Calculated properties

HSE06 run on La2NiZnO6 (R-3), (11-20) surface, 11.0 Å film finished: calculated lowest direct bandgap = 1.934 eV
HSE06 run on SrSnS3 (R-3), (11-20) surface, 13.6 Å film finished: calculated lowest direct bandgap = 2.321 eV
LDA run on SrZrSe3 (Pnma) (remark: doubtful: the gap is so narrow that the bands may be crossed or inverted) finished: calculated lowest direct bandgap = 0.076 eV
r²SCAN run on (001)-oriented monoclinic Cu2HfS2Se surface (No. 12), 13.3 Å film finished: calculated lowest direct bandgap = 0.786 eV
HISS+SOC run on CaZrV2O8 (I-4m2), (100) surface, 7.0 Å film finished: calculated lowest direct bandgap = 5.202 eV
SCAN+rVV10 run on Ba2CaO6Te, (110) film, about 12 Å thick finished: calculated lowest direct bandgap = 2.954 eV
HISS run on (001)-oriented orthorhombic Ag2AsS4Tl surface (No. 23), 12.1 Å film finished: calculated lowest direct bandgap = 2.762 eV
HISS run on MgCd2SSe2 (Cmc21), (010) surface, 3.6 Å film finished: calculated lowest direct bandgap = 3.605 eV
r2SCAN+D3(BJ)-ATM run on monoclinic GeS2Se4Sn2 (No. 12), sheet, 1 layer finished: calculated lowest direct bandgap = 0.756 eV
HSE06 run on (110)-oriented tetragonal Ca3Se4Sn surface (No. 123), 14.7 Å film finished: calculated lowest direct bandgap = 1.128 eV
r2SCAN+SOC run on ScAuSnS2Se (Cmcm), (010) surface, 14.0 Å film finished: calculated lowest direct bandgap = 1.673 eV
r2SCAN+D3(BJ) run on (001)-oriented monoclinic AlLiO6Si2 surface (No. 15), 4.9 Å film finished: calculated lowest direct bandgap = 3.554 eV
HISS run on MgCN2 (I-42d) finished: calculated lowest direct bandgap = 6.322 eV
r2SCAN+D4 run on LaBiO2Se (P21/m), (010) surface, 4.1 Å film finished: calculated lowest direct bandgap = 2.891 eV
HISS run on tetragonal K2NbO4Rb (No. 121) finished: calculated lowest direct bandgap = 5.941 eV
r2SCAN+D3(BJ)-ATM run on tetragonal BiGaHf2Pt2 (No. 122) finished: calculated lowest direct bandgap = 0.960 eV